Simulation summary

Task: estimate the SevenNet-0+D3(BJ) (machine-learned potential) result for a neutral Bi-site vacancy in Bi2Te3 [R-3m] (supercell of 35 atoms, under tellurium-rich conditions).
Answer: energy of formation 0.8 eV

Q: What does r²SCAN+D3(BJ) give for neutral H at an interstitial site in CuPt-type AlInP2 (28-atom supercell, referenced to the pure elements) (remark: doubtful: it includes the strain energy of another functional's geometry)?
A: The energy of formation is 2.0 eV.

Task: estimate the r²SCAN+rVV10 result for a neutral Sb vacancy (next to 1 Se and 5 Te) in Sb4SeTe5 [P-1] (30-atom cell, from the pure elements) (remark: doubtful: it includes the strain energy of another functional's geometry).
Answer: energy of formation 1.6 eV

Task: estimate the DFT-r2SCAN result for a neutral W-site vacancy in WN [P63mc] (supercell of 36 atoms, under nitrogen-rich conditions) (remark: doubtful: it includes the strain energy of another functional's geometry).
Answer: energy of formation 1.5 eV

Task: estimate the PET-OMat-S (machine-learned potential) result for a neutral Na-on-Ag antisite (site 1 of 2) in Ag3Na5O4 [I4/mmm] (24-atom cell, from the pure elements).
Answer: energy of formation -1.3 eV

Task: estimate the DFT-PBEsol result for a neutral Ga vacancy (site 2 of 2) in AgCuGa2Se4 [I-4] (32-atom cell, from the pure elements).
Answer: energy of formation 2.8 eV

Task: estimate the DFT-PBE result for a neutral O-site vacancy in cubic WO3 (supercell of 32 atoms, under tungsten-rich conditions).
Answer: energy of formation 0.5 eV

Task: estimate the rVV10 result for a neutral S-site vacancy (site 3 of 3) in MoSTe [Cm] (27-atom supercell, referenced to the pure elements).
Answer: energy of formation 3.4 eV

Q: What does DFT-PBEsol give for a neutral C-site vacancy (next to 1 Si and 3 Ta) in TaSiC2 [P63mc] (32-atom supercell, referenced to the pure elements)?
A: The energy of formation is 0.9 eV.

Task: estimate the PET-OMat-S (machine-learned potential) result for a neutral Se-on-S antisite (site 1 of 3) in Pt3TeS3Se2 [Cm] (27-atom cell, from the pure elements) (remark: doubtful: it includes the strain energy of another functional's geometry).
Answer: energy of formation 0.0 eV

Task: estimate the PBEsol+D3 result for a neutral O vacancy (site 1 of 6) in GaAl3O6 [Cm] (30-atom cell, from the pure elements) (remark: doubtful: it includes the strain energy of another functional's geometry).
Answer: energy of formation 6.8 eV

Task: estimate the MACE-MPA-0 (machine-learned potential) result for a neutral Zn-site vacancy in zinc-blende ZnO (supercell of 32 atoms, under oxygen-rich conditions).
Answer: energy of formation 1.4 eV

Task: estimate the LAK result for a neutral Se-site vacancy in a sheet of Al4TeSeS2 (32-atom supercell, referenced to the pure elements) (remark: doubtful: it includes the strain energy of another functional's geometry).
Answer: energy of formation 3.7 eV

Task: estimate the DFT-PBEsol result for neutral interstitial In in InSc3Y2N6 [Cm] (24-atom supercell, referenced to the pure elements).
Answer: energy of formation 9.9 eV

Q: What does MACE-MPA-0 (machine-learned potential) give for a neutral In vacancy in InGaZnO4 [R3m] (28-atom cell, from the pure elements)?
A: The energy of formation is 7.8 eV.

Q: What does DFT-PBEsol give for a neutral Sb-site vacancy in AlSb (supercell of 32 atoms, under aluminum-rich conditions) (remark: doubtful)?
A: The energy of formation is 3.3 eV.

Task: estimate the SevenNet-l3i5 (machine-learned potential) result for a neutral O-site vacancy (site 1 of 4) in Zn5CdO6 [R3] (24-atom supercell, referenced to the pure elements).
Answer: energy of formation 4.2 eV

Q: What does PET-MAD-S 1.6+D3(BJ) (machine-learned potential) give for a neutral Te-site vacancy in WSTe [P-3m1] (24-atom supercell, -2.25% in-plane biaxial strain, (0001)-oriented in the ordered crystal's frame, pure-element reservoirs)?
A: The energy of formation is 1.5 eV.

Q: What does DFT-PBEsol give for a neutral Si vacancy (site 6 of 6) in SiGe [Cm] (36-atom cell, Ge-rich)?
A: The energy of formation is 3.3 eV.

Task: estimate the PET-MAD-S 1.6 (machine-learned potential) result for neutral interstitial N in TiN (supercell of 32 atoms, under nitrogen-rich conditions).
Answer: energy of formation 4.5 eV

Task: estimate the SevenNet-0 (machine-learned potential) result for a neutral Ge antisite on the Si site (site 2 of 5) in Ge2Si5 [C2/m] (supercell of 42 atoms, under silicon-rich conditions).
Answer: energy of formation 0.0 eV

Task: estimate the PET-OMat-S (machine-learned potential) result for a neutral Si-site vacancy (site 3 of 4) in GeSi4C4Sn [P3m1] (30-atom supercell, referenced to the pure elements).
Answer: energy of formation 4.6 eV

Task: estimate the DFT-PBEsol result for a neutral N-site vacancy (next to 2 Al, 1 In and 3 Sc) in AlIn2Sc3N6 [Cm] (36-atom supercell, referenced to the pure elements).
Answer: energy of formation 3.0 eV

Task: estimate the rev-vdW-DF2 result for a neutral N-site vacancy (site 2 of 2) in BN [P-6m2] (supercell of 36 atoms, under boron-rich conditions).
Answer: energy of formation 5.3 eV

Task: estimate the DFT-PBEsol result for a neutral N-site vacancy (next to 1 Hf and 5 Ti) in Ti2HfN3 [I4/mmm] (30-atom supercell, referenced to the pure elements).
Answer: energy of formation 3.2 eV

Task: estimate the DFT-PBEsol result for a neutral Te-site vacancy (site 7 of 9) in a sheet of Bi5SbTe9 (30-atom supercell, referenced to the pure elements).
Answer: energy of formation 1.3 eV

Q: What does DFT-PBE give for a neutral Al-site vacancy (site 2 of 3) in AlInPAs [Pm] (24-atom supercell, referenced to the pure elements)?
A: The energy of formation is 3.9 eV.

Task: estimate the LAK result for a neutral Mo antisite on the W site (site 3 of 3) in MoW3O12 [P4mm] (32-atom supercell, referenced to the pure elements) (remark: doubtful: it includes the strain energy of another functional's geometry).
Answer: energy of formation 0.8 eV

Q: What does DFT (LDA) give for a neutral Sn-site vacancy (site 2 of 2) in SnGe2 [P3m1] (supercell of 24 atoms, under germanium-rich conditions)?
A: The energy of formation is 2.5 eV.

Task: estimate the DFT (LDA) result for a neutral O vacancy (next to 1 Re and 1 W) in WReO6 [P4/mmm] (32-atom cell, from the pure elements).
Answer: energy of formation 4.4 eV

Task: estimate the SevenNet-0+D3(BJ) (machine-learned potential) result for a neutral Cd interstitial in CdZnSe2 [Pmc21] (32-atom cell, from the pure elements).
Answer: energy of formation 1.3 eV

Q: What does MACE-MPA-0 (machine-learned potential) give for a neutral N vacancy (site 1 of 2) in beta-Ge3N4 [P63/m] (28-atom cell, Ge-rich)?
A: The energy of formation is 1.7 eV.